BaS₂O₇ (P2/c, No. 13) was studied in DFT (r2SCAN), where its magnetic moment equals 0.00 μB per atom. Within DFT (r2SCAN), PdCrO₄ (Cmcm, No. 63) is found to have a magnetic moment of 0.00 μB per atom. Within DFT-PBE, 15R-ZnS is found to have a magnetic moment of 0.00 μB per atom. Within hybrid DFT (HSE06), β-Na₃AlH₆ (Fm3̄m, No. 225) is found to have a magnetic moment of 0.00 μB per atom. NaBiTc₂O₆ (Pmc2₁, No. 26) was studied in DFT (r2SCAN), where its magnetic moment equals 0.00 μB per atom. Cu₂Al₄Te₇ (C2, No. 5) was studied in r2SCAN+rVV10, where its magnetic moment equals 0.00 μB per atom. Within DFT-PBE, LiAg₂Sb (Fm3̄m, No. 225) is found to have a magnetic moment of 0.00 μB per atom. OsTcI4Cl2 (C2/m) was studied in r2SCAN+rVV10, where its magnetic moment equals 0.00 μB per atom.